Simulation summary

| formula | symmetry | system | functional | cell volume per atom [Å^3/atom] |
|---|---|---|---|---|
| Sc3Ga2AlN6 | Cm | under an applied pressure of 8 GPa | PET-OMat-S (machine-learned potential) | 12.0 |
| ordered Hf0.5Zr0.5SiO4 | C222 | - | CHGNet 0.3.0 (machine-learned potential) | 11.6 |